Compound & Case & Theory & Remark & Bader charge of the Ru atom (defect charge +3) [e] \\
\hline
ferroelectric SrBi$_{2}$Ta$_{2}$O$_{9}$ & Ru$_{Bi}$ & r²SCAN & this charge state isn't settled & 2.14 \\